Simulation summary

Task: estimate the MACE-MPA-0 (machine-learned potential) result for a neutral Al antisite on the Mg site (AlMg) (14-fold site) in AlLa5Mg4 (P4/mmm, tetragonal) (40-atom supercell, elemental reference states).
Answer: E_form -0.49 eV

Task: estimate the DFT-LDA result for a neutral Nb-on-Te antisite (site 2 of 4) in NbW3Se4Te4 (Pm) (24-atom cell, from the pure elements) (remark: doubtful: it includes the strain energy of another functional's geometry).
Answer: E_form 2.77 eV

Q: What does MACE-MPA-0 (machine-learned potential) give for a neutral Nb antisite on the Ge site (NbGe) in Nb3Ge2 (P4/mbm, tetragonal) (30-atom supercell, Ge-rich conditions)?
A: The E_form is 3.05 eV.

Q: What does HSE06 hybrid DFT give for the neutral Ag vacancy (VAg) (next to 8 Ag, 2 Au and 1 Sn) in SnAg7Au3 (P3m1, trigonal) (33-atom supercell, elemental reference states) (remark: doubtful: it includes the strain energy of another functional's geometry)?
A: The E_form is 0.59 eV.

Q: What does TM give for a neutral Si vacancy in orthorhombic TiNiSi (Pnma) (24-atom cell, from the pure elements) (remark: doubtful: it includes the strain energy of another functional's geometry)?
A: The E_form is 4.20 eV.

Task: estimate the rVV10 result for a neutral S vacancy (site 3 of 4) in SnPt2S4Se2 (P3m1) (36-atom cell, from the pure elements).
Answer: E_form 1.27 eV

Q: What does DFT (PBEsol) give for a neutral Ti vacancy in TiW2Mo4Al (R-3m) (32-atom cell, from the pure elements)?
A: The E_form is 4.13 eV.

Q: What does DFT (PBEsol) give for the neutral In vacancy (VIn) (site 2 of 2) in ordered Sc0.625In0.25Ga0.125N (Cm, monoclinic) (32-atom supercell, elemental reference states) (remark: doubtful)?
A: The E_form is 5.22 eV.

Task: estimate the N12 result for the neutral In vacancy (VIn) (site 2 of 3) in Ga3In3As4Sb2 (Pmm2, orthorhombic) (24-atom supercell, elemental reference states) (remark: doubtful: it includes the strain energy of another functional's geometry).
Answer: E_form 1.97 eV

Task: estimate the DFT (PBEsol) result for the neutral O vacancy (VO) (next to 4 Li and 2 Np) in NpLi4O5 (I4/m, tetragonal) (30-atom supercell, elemental reference states) (remark: doubtful).
Answer: E_form 5.21 eV

Task: estimate the AM05 result for a neutral Mg interstitial (Mg_i) in CuAg5Mg2 (Pbam, orthorhombic) (32-atom supercell, elemental reference states) (remark: doubtful: it includes the strain energy of another functional's geometry).
Answer: E_form 1.48 eV

Q: What does r2SCAN meta-GGA give for the neutral P vacancy (VP) (9-fold site) in PdMnP (P31m, trigonal) (27-atom supercell, elemental reference states)?
A: The E_form is 2.16 eV.

Task: estimate the r²SCAN+D3(BJ)-ATM+SOC result for the neutral Cu vacancy (VCu) (site 2 of 4) in Ga2ZnCu9 (P4/mmm, tetragonal) (48-atom supercell, elemental reference states) (remark: doubtful: it includes the strain energy of another functional's geometry).
Answer: E_form 0.91 eV

Task: estimate the r2SCAN meta-GGA result for a neutral O interstitial in In5As2Sb3 (Cm) (30-atom cell, from the pure elements).
Answer: E_form -0.97 eV

Q: What does DFT (PBEsol) give for a neutral Sc-on-Y antisite in Y2Sc2O (P4/mmm) (30-atom cell, from the pure elements)?
A: The E_form is 0.23 eV.

Q: What does HSE06 hybrid DFT give for a neutral N vacancy in Hf6N2O (P-31m) (27-atom cell, from the pure elements) (remark: doubtful: it includes the strain energy of another functional's geometry)?
A: The E_form is 3.08 eV.

Q: What does r2SCAN meta-GGA give for the neutral In vacancy (VIn) (site 2 of 4) in GaIn2P2As (Pm, monoclinic) (24-atom supercell, elemental reference states)?
A: The E_form is 4.37 eV.

Q: What does r2SCAN meta-GGA give for the neutral Ti vacancy (VTi) (site 2 of 2) in Al5AgTi4 (P4/mmm, tetragonal) (40-atom supercell, elemental reference states)?
A: The E_form is 1.90 eV.

Task: estimate the r2SCAN meta-GGA result for the neutral Ge vacancy (VGe) (3-fold site) in Pt4Y3Ge4 (C2/m, monoclinic) (33-atom supercell, elemental reference states).
Answer: E_form 2.18 eV

Q: What does DFT (PBEsol) give for a neutral Rh-on-Zn antisite (site 3 of 3) in ZrRh3Zn2 (P-3m1) (36-atom cell, from the pure elements)?
A: The E_form is 1.70 eV.

Task: estimate the r²SCAN+rVV10 result for a neutral W antisite on the S site (WS) in WSeS (tungsten sulfide selenide) (P-6m2, hexagonal) (24-atom supercell, elemental reference states).
Answer: E_form 6.58 eV

Task: estimate the r2SCAN meta-GGA result for the neutral Hf vacancy (VHf) in Hf6O (R-3, rhombohedral) (28-atom supercell, O-rich conditions).
Answer: E_form 2.11 eV

Task: estimate the r2SCAN meta-GGA result for the neutral Ni vacancy (VNi) (site 2 of 7) in CuNi14Co (Amm2, orthorhombic) (48-atom supercell, elemental reference states).
Answer: E_form 1.49 eV

Task: estimate the DFT (PBEsol) result for a neutral Pt vacancy (site 3 of 4) in Pt9InSn2 (P4/mmm) (24-atom cell, from the pure elements).
Answer: E_form 1.24 eV